Calculated properties

Calculations on HCl-adsorbed GaN(10-10) (surface density 1.0 HCl nm⁻², no preadsorbed species) (0.99 nm² cell) with r2SCAN+rVV10 (remark: from a provisional projection) yield a mean ICOHP of the intact back bonds to Ga before the modification (surface N bonded to 1 H of the added atoms) of -7.04 eV and a mean ICOHP of the intact back bonds to Ga after the modification (surface N bonded to 1 H of the added atoms) of -5.57 eV.

Calculations on a rearranged bare (010)-oriented beta-Ga2O3 surface that has adsorbed 10.2 × 10¹⁴ HF molecules/cm² (1.37 nm² cell) with r2SCAN+rVV10 (remark: a rebuilt layer, which a real surface needn't reach; from a provisional projection) yield a mean ICOHP of the intact back bonds to Ga before the modification (surface O bonded to 1 H of the added atoms) of -5.68 eV and a mean ICOHP of the intact back bonds to Ga after the modification (surface O bonded to 1 H of the added atoms) of -5.28 eV.

Calculations on HF-adsorbed GaAs(110) (surface density 0.7 HF nm⁻², no preadsorbed species) (1.35 nm² cell) with r2SCAN+rVV10 (remark: from a provisional projection) yield a mean ICOHP of the intact back bonds to Ga before the modification (surface As bonded to 1 H of the added atoms) of -5.25 eV and a mean ICOHP of the intact back bonds to Ga after the modification (surface As bonded to 1 H of the added atoms) of -4.79 eV.